DFT results

TbBiCl6 in C2 by HSE06 (remark: 4f levels left out) → calculated least direct gap 5.11 eV
La4Pb3 (321) surface in I-43d by r2SCAN → surface energy 0.90 J/m2